First-principles data

r2SCAN ΔSCF on r2SCAN+rVV10 geometries run on bare CoSi2(111), ending in a Si-Co-Si trilayer, Hf atom (in HfI3; bonded to 3 I, and to 4 Si and 3 Co of the surface) of reacted HfI4 (split into HfI3 (on Co and Si) and I (on Co and Si)), coverage 0.91 per nm² (remark: not checked against measurements; other products may be lower; less sure for a transition metal in a compound) finished: Hf 4f7/2 BE shift from Hf with 4 bonded I neighbors in HfI4 vapor (WF of the adsorbate-free surface added) = -2.55 eV, Hf 4f7/2 binding-energy shift excluding final-state relaxation, with the pre-adsorption surface work function added (reference: Hf bonded to 4 I in gas-phase HfI4) = -0.26 eV, final-state (FS) term of the Hf 4f7/2 CLS (ref. Hf bound to 4 I in HfI4 gas, adsorbate-free surface WF added) = -2.29 eV
r2SCAN+rVV10//rev-vdW-DF2 run on AlHI2 adsorbed on Al/Cu-terminated θ-CuAl2(101) (remark: the same calculation in rev-vdW-DF2 missed its lab check on binding energies) finished: adsorption free energy in the harmonic approximation at 200 °C and 10 Pa = -0.73 eV, adsorption free energy in the harmonic approximation at 300 °C and 10 Pa = -0.47 eV, adsorption free energy in the harmonic approximation at 400 °C and 10 Pa = -0.22 eV
r2SCAN run on Al3Sc (space group Pm-3m), free-standing 1.3 nm thick (110) film, 9 atomic layers, both faces Al-terminated, with 4.2 F atoms/nm² adsorbed in an ordered layer on the top face finished: F height above the topmost atom of the film = 1.21 Å, closest contact distance from adsorbed fluorine to any aluminum atom = 1.88 Å
r2SCAN + T-matrix and Boltzmann transport run on C (space group Fd-3m), Er on C's site, charge +1, no free-carrier scattering (remark: this method missed its lab check on dopants that give free carriers; may not be converged in the phonon mesh; rough, as its electronic state depends on the k-points; its structure depends on the supercell's size) finished: κ_ph (T = 300 K, n_def = 1 × 10¹⁷ cm⁻³) = 2300 W/(m·K), κ_L at 300 K with 1 × 10¹⁸ defects/cm³ = 2050 W/(m·K), lattice heat conductivity for 1 × 10¹⁹ defects per cubic centimeter at 300 K = 1170 W/(m·K), lattice heat conductivity for 1 × 10²⁰ defects per cubic centimetre at 300 K = 292 W/(m·K)
transition-state theory on r2SCAN+rVV10 with PBEsol's prefactor run on lone Pb ad-atom on Rh(111) (remark: this method missed its lab check on barriers; the slab's magnetism may be an artefact; only a scale, as the barrier is under 3 kT) finished: surface-diffusion hop rate per path, lowest-barrier direction, 100 °C = 5.3e+10 s⁻¹, surface-diffusion hop rate per path, lowest-barrier direction, 250 °C = 1.2e+11 s⁻¹, surface-diffusion hop rate per path, lowest-barrier direction, 400 °C = 1.9e+11 s⁻¹
r2SCAN+rVV10 on r2SCAN geometries run on interstitial Ni in amorphous Al3O3N, in the 0 charge state, mean over the most stable site of each cell (remark: not checked against measurements; a learned potential made the glass) finished: solution energy relative to bulk Ni = 2.04 eV, E_sol vs. isolated Ni atom = -2.81 eV
RPBE//rev-vdW-DF2 run on dissociation of adsorbed CO into adsorbed C and O atoms on Ir(111) with 7.8 preadsorbed CO per nm², simulation cell of 1.03 nm² in the surface plane (remark: not checked against measurements; the layer rearranges into a higher form than its reference, and a lower one may exist) finished: ΔE_rxn (species adsorbed separately) = 1.81 eV
HSE06+rVV10 on r2SCAN+rVV10 geometries run on one Ga atom on suspended single-layer 1T-HfSe2 with a closest-spaced pair of V_Se, one per face (remark: the same calculation in r2SCAN+rVV10 missed its lab check; the empty opening is metastable) finished: adsorption energy at the most stable site, relative to the isolated atom (positive = bound) = 2.65 eV, energy relative to an adatom on the pristine sheet at its deepest site = -0.46 eV
r2SCAN with HSE06 band edges run on CaF2 (space group Fm-3m), Re on Ca's site, with the pure elements as reservoirs (remark: not checked against measurements) finished: defect formation energy at mid-gap = 9.55 eV, defect charge state q (E_F at midgap) = 1 e
PBEsol on HSE06 geometries run on monoclinic HfO2 (space group P21/c), Sr on Hf's site next to Ta on Hf's site, charge 0, spin 1/2, about C1 symmetry finished: summed spin population Σρ(Hf) = -0.01 electrons, summed spin population Σρ(O) = 1.00 electrons, summed spin population Σρ(Sr) = 0.02 electrons, summed spin population Σρ(Ta) = 0.00 electrons
optB88-vdW//rev-vdW-DF2 run on dissociation of adsorbed Al(CH3)2Cl into adsorbed Al(CH3)2 and Cl on the Br-covered, Al-terminated Al3Ti(110) surface (8.6 Br nm⁻²), simulation cell of 1.4 nm² in the surface plane (remark: the same calculation in rev-vdW-DF2 missed its lab check on clean surfaces' barriers; the layer has a lower arrangement that the search missed; the surface itself rearranges; counts from the reactant's rearranged layer; the top may be too high, as its layer is in a higher form than the reactant's; may include a further rebuilding of the surface) finished: E_TS relative to the gas-phase reactant = 1.03 eV
r2SCAN+rVV10 run on MgSiO3 in non-crystalline form, reaction Mg-O + NH3 → Mg-NH2 + H-O of one molecule with one Mg-O bond, one 2.19-Å bond chosen as typical, the Mg under attack bonded to 6 O, the departing O to 1 Si and 3 Mg at 90°, 90° and 99° to that bond, molecule next to it, not yet reacted (remark: a learned potential made the glass; other bonds change too) finished: attacked-Mg Bader charge = 1.73 e, q_Bader(leaving O) = -1.64 e, partial charge (Bader) on the molecule's N = -1.41 e, Bader effective charge of the H atom that undergoes transfer = 0.44 e
r2SCAN+rVV10 run on antimony-doped 2H-WS2 (P63/mmc) at a doping concentration of 2.3×10²¹ cm⁻³ (6.25% of S sites), layered bulk crystal, periodically repeated neutral dopants, lattice parameters fixed at the undoped r2SCAN+rVV10 values (remark: not checked against measurements) finished: mean lattice strain Δa/a on cell relaxation = 1.017 %, c-axis strain ε_c for an unconstrained cell = 2.146 %, strain normal to the c axis if the cell were allowed to relax = 0.453 %, linear lattice strain per unit dopant concentration = 4.43 Å^3, theoretical energy gap change attributable purely to doping-induced lattice strain = 0.106 eV
optB88-vdW//rev-vdW-DF2 run on SiCl2F2 adsorbed on Si/Ti-terminated Ti5Si3(0001) (remark: the same calculation in rev-vdW-DF2 missed its lab check on binding energies; the program warned about an electronic state) finished: adsorption free energy in the harmonic approximation at 200 °C and 10 Pa = -0.90 eV, adsorption free energy in the harmonic approximation at 300 °C and 10 Pa = -0.64 eV, adsorption free energy in the harmonic approximation at 400 °C and 10 Pa = -0.39 eV
rev-vdW-DF2 run on the reaction CoCp2* → Co(cyclo[CCHCHCHCH])(Cp)* + H* on Co/Si-terminated CoSi(100) precovered with 6.4 Cl per nm², 1.56 nm² cell (remark: this method missed its lab check on clean surfaces' barriers; it binds differently on the clean surface) finished: E_TS(covered) − E_TS(clean), both relative to the gas phase = -0.26 eV
PBEsol ΔSCF on r2SCAN+rVV10 geometries run on amorphous InGaZnO4 surface with OH at an areal density of 6.9 nm⁻², surface O atom (bonded to Ga and In, and to Ta of the adsorbate; 0.4 Å below the adsorbate-free surface's top heavy atom) beside the adsorbed product of the step O-Ta(NMe2)4* + H2O → O-Ta(NMe2)3(OH)* + HNMe2 (earlier: Ta(NMe2)5 binds at O-H and loses NMe2 as HNMe2), surface concentration Γ = 0.86 nm⁻² (remark: its lab check passed, but had no case like this; one small patch, and a learned potential made the glass; the surface is metastable, as it has a lower form; the product may have lower forms) finished: binding energy E_b of the oxygen 1s level with respect to the vacuum level of the surface without adsorbates (calibrated to one measured line) = 534.92 eV, XPS chemical shift of O 1s from the substrate component = 0.28 eV
r2SCAN run on ruthenium silicide RuSi (space group Pm-3m, no. 221), one extra Ge atom, kick-out configuration on an Si site finished: Ge site moment, m(Ge) = 0 μB, relaxation volume = 27.1 Å^3, d_min(Ge-Ru) = 2.58 Å, d_min(Ge-Si) = 2.73 Å
HSE06 run on a Si vacancy near the interface of nitrided SiO2 on Si0.75Ge0.25(110) strained to Si, 2.7 Å into the Si0.75Ge0.25 from interface 1, at a site bonded to 2 Ge + 2 Si (remark: one site in one model; a nearby site is lower; a lower state of another sort isn't counted; the defect moves or rebonds away from this site; includes a wider rearrangement of the stack; its rebonding leaves an atom further out short of a bond; not converged with the cell's size; this method missed its lab check) finished: (+1/0) charge transition level above the VBM of Si0.75Ge0.25 = 0.10 eV, (+1/0) charge transition level below the CBM of Si0.75Ge0.25 = 0.80 eV, +1/0 CTL referenced to the VBM of amorphous SiO2 = 3.87 eV, thermodynamic transition level (+1/0), energy below the conduction band minimum of amorphous SiO2 = 3.61 eV
PBEsol run on (0001) surface of β-Si3N4 bearing 6.0 NH2 and 6.0 NH per square nanometer, band of the wag of BH2 bonded to B and N (the lower in wavenumber of 2 such; 2 modes per cell) at the reacting site after the step N-H* + B2H6 → N-B2H5* + H2, lateral cell size 1.5 nm² (remark: not checked against measurements; the product may have lower forms; rough, from few k-points) finished: absolute IR intensity A per cell (E ∥ surface, both directions summed) = 200 km/mol
r2SCAN run on cubic SrTiO3 (Pm-3m) containing 6.2×10²⁰ cm⁻³ substitutional Ta on Ti sites (3.7% site fraction), periodic dopants in the neutral charge state, lattice vectors of the r2SCAN-relaxed undoped host, spin-orbit effects omitted (remark: the same calculation in HSE06 missed its lab check; forms that distort the whole host were lower) finished: theoretical E_g(charged) − E_g(neutral) for the undoped host with as many extra electrons in jellium = 0.052 eV, optical effective mass for the same electron doping modelled by a uniform neutralising background instead of dopants = 0.717 m_e, unscreened ħω_p (undoped host, same electron count, jellium background) = 1.09 eV
LAK on r2SCAN geometries run on a-InGaZnO (In:Ga:Zn = 4:1:1), O atom (bonded to 3 In and 1 Zn; 3.04 Å from the defect) at an O vacancy (charge +2; the missing O was bonded to 2 In and 1 Zn; nearest metals Zn at 1.9 Å, In at 1.9 Å, In at 2.3 Å, In at 3.1 Å and In at 3.2 Å) (remark: such values missed their lab check; a learned potential made the glass; the sign means little, as η is near 1) finished: ¹⁷O NMR quadrupolar coupling parameter C_Q = -2.88 MHz
r2SCAN run on niobium nitride Nb4N3 (space group I4/mmm, no. 139), interstitial B atom (B_i), most stable position, B coordination: 6 Nb finished: net Bader charge of boron = -1.44 e, volume of the B atom's Bader basin = 10.5 Å^3
ωB97M-V/C-PCM//B3LYP-D4 run on cleavage of the Si–Ge bond by HF in water for the Si(OH)2F-GeH3 cluster model of SiGe, 3 added explicit waters, c(etchant) = 1 mol/L, along the associative path (remark: this method missed its lab check; in ωB97M-V/SMD it lies below a neighboring minimum, so is no barrier from that side) finished: ΔG‡ of TS3 (step with 2 H transfers) with respect to the separated reactants at 25 °C = 51.3 kJ/mol
RPBE on r2SCAN geometries run on surface obtained by adding 21.8 O atoms per nm² to bare Al(111), recoil ejection of AlO from the surface, AlO with its shared ligands kicked outward normal to the surface, its Al bonded to 4 surface Al and 3 surface O atoms, its O atoms making 2 bonds to surface Al, Al 0.66 Å under the uppermost atom, 0.83 nm², 0 K (remark: the same calculation in r2SCAN missed its lab check on differences between elements' cohesive energies) finished: energy required to fully detach neutral AlO without re-optimisation of either fragment = 11.07 eV